r2SCAN predicts that BaSnCl<sub>4</sub> (P4/mmm) has an elastic stiffness constant C<sub>13</sub> of 22.95 GPa, an elastic stiffness constant C<sub>33</sub> of 67.88 GPa, an elastic stiffness constant C<sub>44</sub> of 4.79 GPa, a ν<sub>VRH</sub> of 0.373, a polycrystalline P-wave velocity of 3.728 km s⁻¹ and a S-wave velocity of the polycrystalline material of 1.680 km s⁻¹.
BEEF-vdW predicts that RbZnP (P-6m2) has an elastic stiffness constant C<sub>13</sub> of 6.99 GPa, an elastic stiffness constant C<sub>33</sub> of 51.29 GPa, an elastic stiffness constant C<sub>44</sub> of 13.74 GPa, a ν<sub>VRH</sub> of 0.214, a polycrystalline P-wave velocity of 4.204 km s⁻¹ and a S-wave velocity of the polycrystalline material of 2.537 km s⁻¹.
PBEsol gives U<sub>2</sub>PdC<sub>2</sub> (I4/mmm) an elastic stiffness constant C<sub>13</sub> of 128.4 GPa, an elastic stiffness constant C<sub>33</sub> of 276.6 GPa, an elastic stiffness constant C<sub>44</sub> of 44.89 GPa, a ν<sub>VRH</sub> of 0.380, a polycrystalline P-wave velocity of 4.132 km s⁻¹ and a S-wave velocity of the polycrystalline material of 1.819 km s⁻¹.
PBEsol gives Ni<sub>2</sub>CoAl<sub>3</sub> (P3m1) an elastic stiffness constant C<sub>13</sub> of 76.59 GPa, an elastic stiffness constant C<sub>33</sub> of 319.5 GPa, an elastic stiffness constant C<sub>44</sub> of 68.77 GPa, a maximum spin magnetic moment on a single atom of 1.285 Bohr magnetons, a ν<sub>VRH</sub> of 0.298 and a polycrystalline P-wave velocity of 6.408 km s⁻¹.
PBEsol gives Zr<sub>4</sub>FeIr<sub>3</sub> (I4/mmm) an elastic stiffness constant C<sub>13</sub> of 175.4 GPa, an elastic stiffness constant C<sub>33</sub> of 206.8 GPa, an elastic stiffness constant C<sub>44</sub> of 57.92 GPa, a maximum spin magnetic moment on a single atom of 1.690 Bohr magnetons, a ν<sub>VRH</sub> of 0.397 and a polycrystalline P-wave velocity of 4.511 km s⁻¹.
GAM gives BiInF<sub>6</sub> (R-3) (remark: doubtful: it relaxed to a cell whose proportions differ from the given one's by over 8%) an elastic stiffness constant C<sub>13</sub> of 10.86 GPa, an elastic stiffness constant C<sub>33</sub> of 39.37 GPa, an elastic stiffness constant C<sub>44</sub> of 23.12 GPa, a ν<sub>VRH</sub> of 0.031, a polycrystalline P-wave velocity of 2.444 km s⁻¹ and a S-wave velocity of the polycrystalline material of 1.700 km s⁻¹.
rev-vdW-DF2 gives BaIn<sub>2</sub>O<sub>4</sub> (I4/mmm) an elastic stiffness constant C<sub>13</sub> of 78.62 GPa, an elastic stiffness constant C<sub>33</sub> of 251.4 GPa, an elastic stiffness constant C<sub>44</sub> of 39.22 GPa, a ν<sub>VRH</sub> of 0.307, a polycrystalline P-wave velocity of 4.986 km s⁻¹ and a S-wave velocity of the polycrystalline material of 2.629 km s⁻¹.
PBEsol gives Mg<sub>2</sub>Cd<sub>2</sub>S<sub>3</sub>Se (R3m) an elastic stiffness constant C<sub>13</sub> of 39.93 GPa, an elastic stiffness constant C<sub>33</sub> of 90.41 GPa, an elastic stiffness constant C<sub>44</sub> of 14.87 GPa, a median energy of optical transitions of 5.893 eV, a ν<sub>VRH</sub> of 0.364 and a polycrystalline P-wave velocity of 4.587 km s⁻¹.
PBEsol predicts that KIrS2 (P63/mmc) has an elastic stiffness constant C<sub>13</sub> of 42.90 GPa, an elastic stiffness constant C<sub>33</sub> of 86.63 GPa, an elastic stiffness constant C<sub>44</sub> of 32.15 GPa, a ν<sub>VRH</sub> of 0.273, a polycrystalline P-wave velocity of 4.564 km s⁻¹ and a S-wave velocity of the polycrystalline material of 2.552 km s⁻¹.
PBEsol predicts that Nb2Al (I4/mmm) (on the lattice of Nb2In) has an elastic stiffness constant C<sub>13</sub> of 61.37 GPa, an elastic stiffness constant C<sub>33</sub> of 117.2 GPa, an elastic stiffness constant C<sub>44</sub> of 51.11 GPa, a ν<sub>VRH</sub> of 0.314, a polycrystalline P-wave velocity of 4.889 km s⁻¹ and a S-wave velocity of the polycrystalline material of 2.544 km s⁻¹.
r2SCAN gives Y<sub>2</sub>PdZn (P4/mmm) an elastic stiffness constant C<sub>13</sub> of 53.82 GPa, an elastic stiffness constant C<sub>33</sub> of 112.3 GPa, an elastic stiffness constant C<sub>44</sub> of 33.06 GPa, a ν<sub>VRH</sub> of 0.306, a polycrystalline P-wave velocity of 4.328 km s⁻¹ and a S-wave velocity of the polycrystalline material of 2.288 km s⁻¹.
PBEsol predicts that SrPbSSe (R3m) has an elastic stiffness constant C<sub>13</sub> of 40.30 GPa, an elastic stiffness constant C<sub>33</sub> of 80.03 GPa, an elastic stiffness constant C<sub>44</sub> of 43.17 GPa, a ν<sub>VRH</sub> of 0.264, a polycrystalline P-wave velocity of 3.892 km s⁻¹ and a S-wave velocity of the polycrystalline material of 2.203 km s⁻¹.